With r²SCAN ΔSCF on r²SCAN+rVV10 geometries, we obtain for a C atom (in a molecule with no bond to the surface; bonded to O and Ru; one of 2 alike) of intact adsorbed RuCpEt(CO)2 on α-cristobalite SiO$_{2}$(101) surface with 4.9 single silanol groups per nm² (areal coverage of 0.61 per square nanometer) (remark: not checked against measurements) a core-level C 1s binding-energy shift (relative to C bonded to O and Ru in gaseous RuCpEt(CO)2) of 0.26 eV, an initial-state part of the C 1s shift (relative to C bonded to O and Ru in gaseous RuCpEt(CO)2) of 0.87 eV and a final-state (screening) part of the C 1s shift (relative to C bonded to O and Ru in gaseous RuCpEt(CO)2) of -0.61 eV.
Calculations on a C atom (bonded to 3 H and N; one of 6 alike) of intact adsorbed ZrCp(NMe2)3 on hydroxylated monoclinic HfO2(-111), with 2.3 terminal OH and 2.3 bridging OH per nm² (coverage 0.76 per nm²) with r²SCAN ΔSCF on r²SCAN+rVV10 geometries (remark: not checked against measurements) yield a core-level C 1s binding-energy shift (relative to C bonded to 3 H and N in gaseous ZrCp(NMe2)3) of 0.06 eV and an initial-state part of the C 1s shift (relative to C bonded to 3 H and N in gaseous ZrCp(NMe2)3) of 0.92 eV.